Task: estimate the rev-vdW-DF2 result for the reaction Ir(CH3C(O)CC(CH3)O)(acac)* → Ir(acac)* + CH3C(O)CC(CH3)O* on Ir(111) (acac: acetylacetonate) (remark: this method puts whole depositions too far uphill).
Answer: reaction energy with each species adsorbed separately 0.24 eV

Q: What does B2GP-PLYP-D3(BJ)//ωB97X-D3(BJ) give for dissociative electron capture by gaseous YCl$_{3}$(OH$_{2}$) to form the YCl$_{3}$⁻ anion and neutral H$_{2}$O (remark: not checked against measurements)?
A: The thermodynamic threshold energy at 0 K is -0.31 eV.

Q: What does r²SCAN+rVV10 give for the reaction Mg (adatom) + In (top layer) → Mg (top layer) + In (adatom) (incorporation of an adatom) on clean InN(10$\bar{1}$0) surface (1.61 nm² supercell)?
A: The Bader charge of the Mg atom (as an adatom) is 1.40 e and the Bader charge of the Mg atom (in the top layer) is 1.68 e.

Q: What does optB88-vdW//rev-vdW-DF2 give for *COOH → *CO + *OH on the Al-terminated (100) facet of RuAl (remark: not checked against measurements)?
A: The reaction energy with each species adsorbed separately is -0.38 eV.

Q: What does r²SCAN ΔSCF on r²SCAN+rVV10 geometries give for an N atom (in C6H18N3Sn; bonded to 2 C and Sn, and to Ti of the surface; one of 2 alike) of reacted Sn(NMe2)4 (split into C6H18N3Sn (on Ti) and C2H6N (on Ti)) on clean TiN(100) (adsorbate coverage of 0.86 per nm²) (remark: not checked against measurements; other products may be lower; the hole is probably overscreened in this small cell)?
A: The vacuum-referenced N 1s binding-energy shift (using the adsorbate-free surface work function) relative to N bonded to 2 C and Sn in gaseous Sn(NMe2)4 is -1.82 eV and the final-state (screening) part of the N 1s shift (relative to N bonded to 2 C and Sn in gaseous Sn(NMe2)4, after adding the adsorbate-free surface's work function) is -1.89 eV.

Q: What does HSE06 hybrid DFT give for Co-substituted polar orthorhombic ZrO$_{2}$ with Co on 6.25% of cation sites and 3.12% of the O sites vacant to compensate it (fully relaxed, one Zr$_{30}$Co$_{2}$O$_{62}$ special quasirandom structure (SQS), single-domain, x_1 along the long axis and x_3 along P, with P referenced to fluorite) (remark: not checked against measurements)?
A: The C11 is 307 GPa, the C22 is 369 GPa, the C33 is 380 GPa, the C23 is 124 GPa, the C13 is 93 GPa and the C12 is 116 GPa.

Q: What does r2SCAN meta-GGA give for an O atom (bonded to 1 In and 3 Zn; 2.69 Å from the defect) at interstitial H (charge -1; as H on metal; nearest metals In at 1.8 Å, In at 2.0 Å, In at 2.9 Å, Zn at 3.0 Å and Zn at 3.0 Å) in a-In–Ga–Zn–O with cation ratio In:Ga:Zn = 1:1:2 (remark: such values missed their lab check; a learned potential made the glass; usually not the lowest form at this charge; includes a lasting rearrangement of the glass)?
A: The C_Q(¹⁷O) is 1.98 MHz and the EFG asymmetry parameter η is 0.36.

Task: estimate the GGA-PBEsol result for rutile-structured TiO$_{2}$ with 2 erbium substituted for titanium and 1 missing oxygen atom per 12 formula units (lowest arrangement found, stress-free, space group Pm, the ideal rutile cell's axes a ≤ b, single domain at 0 K and fixed strain) (remark: the same calculation in r2SCAN+rVV10 missed its lab check; the rutile cell can't hold a distortion that may lower it; a very soft mode makes the permittivity uncertain along one axis; functionals disagree on whether it's polar; the cell is polar, so this may be a frozen ferroelectric's response; its symmetry isn't settled; undoped rutile TiO2 comes out much too soft).
Answer: mean static relative permittivity 68.2, ε$_{a}$(0) 77.3, ε$_{b}$(0) 77.3 and total (ionic + electronic) dielectric constant in the c direction 50.0

Task: estimate the PBE0-D3(BJ)//ωB97X-D3(BJ) result for F⁻ production by DEA to gas-phase FeF$_{3}$ with FeF$_{2}$ as the neutral fragment (remark: not checked against measurements).
Answer: thermodynamic threshold energy at 0 K 0.22 eV

Q: What does HSE06 on r²SCAN geometries give for an O atom (neighbours Zn at 1.95 Å (which has 4 O), Zn at 1.95 Å (3 O), Zn at 2.07 Å (4 O), In at 2.09 Å (5 O); 2.42 Å from the defect) at interstitial H (charge 0; as H on metal; nearest metals Zn at 1.7 Å, Zn at 1.8 Å, In at 2.8 Å, Zn at 2.9 Å and Zn at 3.3 Å) in amorphous In-Zn oxide (In:Zn = 1:2) (remark: a learned potential made the glass; the structure isn't a minimum in HSE06; this form is never the stable one in HSE06)?
A: The N$_{s}$↑ − N$_{s}$↓ in the atom's PAW sphere is 0.003 electrons and the p-orbital spin population in the atom's PAW sphere is 0.090 electrons.

Task: estimate the r²SCAN+rVV10 result for the reaction Si-C + HF → Si-F + H-C of one molecule with one Si-C bond in amorphous SiCN:H with a hydrogen content of 21 at.% (simulation cell Si$_{46}$N$_{32}$C$_{26}$H$_{28}$) (at one 1.96 Å bond picked for a low transition state, with the attacked Si bonded to 1 N and 3 C, and the leaving C to 4 Si at angles of 85°, 110° and 132° to the bond, at the transition state) (remark: the glass is a bond-switching model).
Answer: QTAIM charge of the attacked Si center 2.77 e, Bader charge q(C) of the leaving atom -2.40 e, Bader charge q of the F from the incoming molecule -0.80 e and Bader charge on the transferred H atom 0.34 e

Task: estimate the binary-encounter-Bethe (BEB) theory on Hartree-Fock orbitals with an ωB97M-V threshold result for gaseous IrOCl4 (name: tetrachlorooxoiridium) (remark: not checked against measurements; its ionization threshold is unsure; Hartree-Fock's electronic state may differ from DFT's).
Answer: total electron impact ionisation cross-section at 12 eV 0.328 Å², total electron impact ionisation cross-section at 15 eV 1.90 Å², total electron impact ionisation cross-section at 20 eV 5.64 Å², total electron impact ionisation cross-section at 30 eV 11.2 Å², total electron impact ionisation cross-section at 50 eV 16.1 Å² and total electron impact ionisation cross-section at 70 eV 17.2 Å²

Task: estimate the r²SCAN-D4//PBE0-D3(BJ) result for the gas-phase reaction NiCl2(PMe3)2 → NiCl(PMe3)2 + Cl (remark: a ground state's spin is unsure).
Answer: bond strength as the dissociation enthalpy at T = 298 K 342.1 kJ mol⁻¹

Task: estimate the r²SCAN+rVV10//rev-vdW-DF2 result for the bond-breaking step HCOOH* → CHOH* + O* on chlorine-precovered molybdenum (110), 5.3 Cl nm⁻² (supercell area of 1.12 nm²) (remark: not checked against measurements; the layer rearranges into a higher form than its reference, and a lower one may exist).
Answer: reaction energy with each species adsorbed separately -1.08 eV

Task: estimate the GGA-PBEsol result for hydrogen hopping between interstitial positions in diamond-cubic Ge [Fd$\bar{3}$m] (path: the lowest for long-range travel, charge -1) (remark: the same calculation in r2SCAN missed its lab check).
Answer: migration volume ΔV$_{m}$ = ∂E$_{m}$/∂P 2.4 Å3, slope of migration energy vs. tensile biaxial strain in the (001) plane -12 meV/%, lowest (signed) strain coefficient of the migration energy among orientations, under uniaxial tension along [110] -16 meV/% and highest change in migration barrier per unit tensile strain over all orientations, uniaxial stress along [110] 5 meV/%

Q: What does a collision-limit estimate on ωB97M-V//PBE0-D3(BJ) give for the gas-phase reaction [Cu(NEtMe)]2 → 2 Cu(NEtMe) (remark: not checked against measurements)?
A: The upper-bound log10 k(p→∞) at 200 °C, with k in s⁻¹ is -7.2, the upper-bound log10 k(p→∞) at 300 °C, with k in s⁻¹ is -2.4 and the upper-bound log10 k(p→∞) at 400 °C, with k in s⁻¹ is 1.0.

Task: estimate the r²SCAN+rVV10 result for the reaction O-H* + IMe → O* and (IMe·H)* (IMe = 1,3-dimethylimidazol-2-ylidene) on methylated a-SiO$_{2}$ representing SiOCH, with surface densities of 2.8 nm⁻² for Si-CH$_{3}$ and 1.4 nm⁻² for OH (surface cell area 1.45 nm²) (remark: one patch of a glass that a learned potential made; the slab may have a lower form).
Answer: Bader charge of the reacting O atom at the transition state -1.54 e, Bader charge of the reacting H atom at the transition state 0.56 e and Bader charge of the reacting C atom at the transition state 0.84 e

Task: estimate the rev-vdW-DF2//r²SCAN+rVV10 result for the reaction [CHO2]* + MoO2Cl2 → Cl* + [CHO2]MoO2Cl* at a full inhibitor layer of HCOOH (bound by HCOOH + OH* → CHO2* + H2O; 4.5 per nm²), less one molecule per cell, on amorphous Al2O3 with 7.2 OH per nm² (1.11 nm² cell) (remark: not checked against measurements; one patch of a glass that a learned potential made; other bonds change too; the slab has a lower form).
Answer: apparent activation energy relative to the separated reactants 0.19 eV, activation energy E$_{a}$ referenced to the adsorbed state 0.93 eV and ΔE, separated reactants → adsorbed products -0.26 eV

Q: What does r²SCAN+rVV10 give for Mg-substituted polar orthorhombic HfO$_{2}$ with Mg on 9.38% of cation sites and 4.69% of the O sites vacant to compensate it (fully relaxed, one Hf$_{29}$Mg$_{3}$O$_{61}$ special quasirandom structure (SQS), single-domain, x_1 along the long axis and x_3 along P, with P referenced to fluorite)?
A: The clamped-ion elastic constant C33 is 442 GPa.

Task: estimate the B3LYP-D4/C-PCM result for the aqueous oxidation of the Si-Si bond of SiF-Si under the dimer of a nine-atom cage cut from Si(100) and capped with H (a cluster model of silicon) by H2O2 (extra explicit H2O: 3, etchant: 1 mol/L, reaction type: multistep oxidation) (remark: this method missed its lab check).
Answer: G(top) − G(bottom) at 25 °C for the two points that set the ωB97M-V barrier 77.4 kJ mol⁻¹

Task: estimate the LC-ωPBE-D3(BJ)/SMD//B3LYP-D4 result for the aqueous cleavage of the Ga-N bond of Ga(OH)2(H2O)-NHGa(OH)2(H2O) (a cluster model of GaN) by H3PO4 (3 further explicit waters, etchant at 1 mol/L, a path on which the metal first binds the new group) (remark: this method missed its lab check; the metal has fewer neighbors than in many solids, so may react far more easily than its film; the metal may hold too few waters; ωB97M-V's barriers on metals are below measured ones; forms with a further bridge, which can be much lower, were left out).
Answer: Gibbs free energy barrier at 25 °C (largest rise from the reactants or any preceding minimum) 69.7 kJ mol⁻¹ and log10 of the pseudo-first-order Eyring rate constant per bond in s⁻¹ at 25 °C and 1 mol/L etchant 0.6

Q: What does DD-RSH-CAM give for Sr on W's site in 2H-WSe2 [P63/mmc]?
A: The nearest-neighbour Sr–Se distance, charge state 0 is 2.78 Å, the Sr dopant offset from the lattice site at q = 0 is 0.04 Å, the nearest-neighbour Sr–Se distance, charge state -1 is 2.77 Å and the Sr dopant offset from the lattice site at q = -1 is 0.02 Å.

Task: estimate the r²SCAN on r²SCAN+rVV10 geometries result for the reaction In-O + HF → In-F + H-O of one molecule with one In-O bond in In$_{2}$O$_{3}$ glass (for one 2.18 Å In–O linkage taken as typical, its attacked In having 6 bonds to O and its outgoing O bridging 4 In at 102°, 104° and 128° to the linkage) (remark: the same calculation in r2SCAN+rVV10 missed its lab check on reaction energies; a learned potential made the glass; other bonds change too; the search is unsure in glasses with a metal; the molecule falls apart with no barrier).
Answer: reaction energy ΔE referenced to the isolated molecule and the bare glass, negative if favorable 0.12 eV

Task: estimate the r²SCAN+rVV10//rev-vdW-DF2 result for Al(C$_{2}$H$_{5}$)$_{3}$Cl(ads) → Al(C$_{2}$H$_{5}$)$_{3}$(ads) + Cl(ads) on IrAl(110) with mixed Al/Ir termination (remark: this method puts whole depositions too far uphill; a bond is so stretched that an adsorbate may be little more than its pieces).
Answer: reaction energy with each species adsorbed separately -0.10 eV

Q: What does r²SCAN+rVV10 give for the reaction GeH2* → GeH* + H* (decomposition of an adsorbed fragment; the group's H moves to a surface Si atom that is two bonds from its site) bridging the two atoms of one dimer (Si and Si) on clean Si(001)-(2×1) apart from the reaction site (2.36 nm² supercell) (remark: not checked against measurements; the path was followed in a higher electronic state)?
A: The energy of reaction is -0.38 eV.

Task: estimate the rev-vdW-DF2//r²SCAN+rVV10 result for the reaction Cl(g) → Cl(surface) on Pd(110) slab, initially bare, with Cl surface coverage of 4.7 atoms per square nanometre (0.86 nm² supercell) (remark: r2SCAN+rVV10 missed its lab check; its electronic state is in doubt; r2SCAN+rVV10's magnetism here may be an artefact).
Answer: mean energy change of the reaction on going from zero to this coverage -3.33 eV

Q: What does rev-vdW-DF2//r²SCAN+rVV10 give for the reaction SiHCl3(g) → SiHCl2* + Cl* (dissociative adsorption; SiHCl2 goes to the Ge atom and Cl to the Si atom) at the two atoms of one dimer (bare Si and bare Ge) on H-passivated Si$_{0.5}$Ge$_{0.5}$(001)-2×1, except at the reaction site, pseudomorphic to Si with −2.0% in-plane strain (2.36 nm² supercell) (remark: not checked against measurements; one random arrangement of the alloy)?
A: The adsorption energy of the reactant before it reacts (negative values mean binding) is -0.41 eV and the E(product) − E(separated reactants) is -1.86 eV.

Task: estimate the optB88-vdW//r²SCAN+rVV10 result for the reaction N-H* + Si(nPr)(OMe)3 → N-Si(nPr)(OMe)2* + MeOH (Si(nPr)(OMe)3 = trimethoxy(propyl)silane) on AlN(0001) with 3/4 ML NH$_{2}$ and 1/4 ML NH$_{3}$ on the top-layer Al atoms (surface cell area 1.00 nm²) (remark: not checked against measurements; the polar slab has an unscreened field).
Answer: ΔE, separated reactants → adsorbed products 0.15 eV, reaction energy from the separated reactants to the separated products 0.63 eV, annealed-surface reaction energy, separated reactants to separated products 0.39 eV and ΔE$_{des}$ (gaseous product) 0.48 eV

Task: estimate the optB88-vdW//rev-vdW-DF2 result for CCCC* → CCC* + C* on Ru/Si-terminated RuSi(110) (CsCl structure) (remark: not checked against measurements; the surface itself rearranges).
Answer: reaction energy with each species adsorbed separately 0.27 eV

Q: What does ωB97M-V//ωB97X-D3(BJ) give for the gas-phase dissociation GaCl3(CO)⁻ → GaCl2(CO)⁻ (as loosely held pieces) + Cl (remark: not checked against measurements)?
A: The dissociation energy (T = 0 K) is 2.99 eV.

Q: What does HSE06 on r²SCAN+rVV10 geometries give for lutetium-doped zinc blende Ga$_{0.75}$Sc$_{0.25}$N, 4.17 at.% on the cation sublattice (fully relaxed, single Ga$_{34}$Sc$_{12}$Lu$_{2}$N$_{48}$ SQS) (remark: this method missed its lab check)?
A: The computed band gap (counting any defect levels) is 3.55 eV.

Q: What does PBEsol ΔSCF on r²SCAN+rVV10 geometries give for a Ti atom (bonded to 4 Cl, and to Ni of the surface) of intact adsorbed TiCl4 on clean NiAl(110) (adsorbate coverage of 1.08 per nm²) (remark: its lab check passed, but had no case like this; its calibration, in a metal, may not carry over; less sure for a transition metal in a compound)?
A: The BE(Ti 2p3/2) relative to the Fermi edge with single-line experimental calibration is 454.98 eV.